Simulation summary

formula & space group & system & functional & remark & result \\
\hline
PdPtSi2 & Pmn21 & [010] axis strained uniaxially by +3% & PBEsol & - & density of states N(E) averaged over approximately E_F ± 0.2 eV 0.240 states/eV per atom; E_strain 6.956 meV atom⁻¹; σ (uniaxial, tension positive) 4.790 GPa \\
Ba2NbO6V & P4/mmm & [001] axis strained uniaxially by +1.5% & PBE & - & density of states N(E) averaged over approximately E_F ± 0.2 eV 0.274 states/eV per atom; spin polarization P close to the Fermi level 52.71 % \\
Ga2InBN4 & Cm & - & HSEsol & - & computed bandgap 2.3 eV \\
GaSe & - & sheet, +1.5% uniaxial strain in its plane, at right angles to a shortest lattice vector & PBE+D3 & - & E_strain 1.525 meV atom⁻¹; uniaxial stress (tension positive) 1.028 N/m \\
PbSi2C2Sn & Imm2 & - & r2SCAN & doubtful: it includes the strain energy of another functional's geometry & E_form 0.2 eV atom⁻¹ \\
Au2CuIn & P4/mmm & - & PET-MAD-S 1.6 (machine-learned potential) & - & c11 132.1 GPa; c12 78.50 GPa; c13 99.60 GPa; c33 127.0 GPa; c44 29.11 GPa \\
Co2MnPb2Ru & P-3m1 & - & PET-OMat-S (machine-learned potential) & - & average volume per atom 16 Å³ per atom \\
SeSnTe & - & 2D sheet, at the lattice parameters of WSeTe & r2SCAN & doubtful & electron work function 5.6 eV \\
Cd2PbSSe2 & Imm2 & - & PET-OMat-S (machine-learned potential) & without LO-TO splitting & highest optical phonon frequency at Γ 234 cm⁻¹ \\
As2Ba2Mn3O2 & I-4m2 & [110] axis strained uniaxially by -3% & revPBE & doubtful & spin polarization P close to the Fermi level -55.61 % \\
BaO6Ru2Sr & Amm2 & - & r2SCAN & doubtful & net spin moment 0.3 μ_B/atom \\
Bi2GeTe4 & - & 2D sheet, in-plane uniaxial ε = +0.5%, ⊥ shortest lattice translation & PBEsol & doubtful & electron affinity (EA) 4.4 eV \\
ordered KCl0.5Br0.5 & R-3m & [11-20] axis strained uniaxially by +3% & vdW-DF-cx & - & average volume per atom 34 Å³ per atom \\
4H-ZnS & P63mc & started as P63mc & AM05 & doubtful: it includes the strain energy of another functional's geometry & ΔE relative to R3m -0.61 meV atom⁻¹ \\
Fe9PrSi4 & I4/mcm & - & PBE & - & average volume per atom 13 Å³ per atom \\
ordered Ge0.1875Si0.8125 & Pm & (001) in-plane biaxial strain of +0.75% & GFN1-xTB (tight binding) & - & direction-averaged hole mass m_h (harmonic mean) 0.288 m_0 \\